Q: What does r2SCAN+rVV10 give for monoclinic NiS6F2(010) (C2/m) (F termination above 2 S, from the bulk band edges)?
A: The electron affinity (EA) is 5.0 eV.

Q: What does HSE06 give for the N-As pair (N_i–As_N) in hexagonal GaN (remark: As_N–N_i(-1) is lower with its parts further apart; shallow levels aren't counted)?
A: The minimum stable charge is -1 e.

Task: estimate the r2SCAN+rVV10 result for monoclinic CdSnSbP(110) (Cc) (half a layer of Sb termination above Cd, Sb and Sn, from the bulk band edges).
Answer: electron affinity (EA) 4.0 eV

Task: estimate the r2SCAN+rVV10 result for orthorhombic ordered MgTe0.75S0.25(110) (Pmn2_1) (MgS termination above MgTe, from the bulk band edges).
Answer: electron affinity (EA) 2.9 eV

Q: What does r2SCAN give for the (0001) surface of Sr3Ag2 (R-3) (ending in half a plane of Sr over 3 Sr)?
A: The direction-averaged surface stress (tensile positive) is 0.4 N/m.

Q: What does r2SCAN give for the (101) surface of MnCu3 (I4/mmm) (ending in half a plane of Cu over Cu and Mn)?
A: The surface energy γ is 1.9 J/m².

Task: estimate the r2SCAN+U result for triclinic SrZnNi(PO4)2(01-1) (P-1) (2 O termination above O, from the bulk band edges).
Answer: electron affinity (EA) 3.4 eV

Q: What does r2SCAN with HSE06 band edges give for a Ti dopant on an Al site in zinc-blende AlAs (in the growth that favours it most)?
A: The formation energy at the VBM for charge state +1 is 0.71 eV, the formation energy at the VBM for charge state 0 is 1.72 eV and the formation energy at the VBM for charge state -1 is 3.53 eV.

Task: estimate the HSE06 result for monoclinic VOF3(010) (P2_1/c) (O termination above F and F, from the bulk band edges).
Answer: electron affinity (EA) 5.8 eV

Task: estimate the r2SCAN with HSE06 band edges result for a Sm dopant on a La site in tetragonal LaZnPO (P4/nmm) (in the growth that favours it most).
Answer: defect formation energy with EF halfway between the VBM and CBM 0.21 eV

Task: estimate the r2SCAN with HSE06 band edges result for a Li dopant on a Sr site in orthorhombic Sr7GeN6 (Pbcn) (site 8d at 0.04 0.24 0.52) (remark: further charges may be stable).
Answer: emission FWHM at 300 K for electron capture in charge state 0 0.38 eV

Task: estimate the r2SCAN result for a self-trapped electron polaron in monoclinic ordered ZnSnAs0.5P1.5 (C2) (remark: no self-trapped carrier was found).
Answer: stabilisation energy of the self-trapped state 0.00 eV